When ThPt2Si2 (thorium platinum silicide) [P4/nmm] (biaxial ε_∥ = -2%, (001) plane) is calculated with SCAN, the density of states within about 0.2 eV of the Fermi energy is 0.340 states/eV per atom.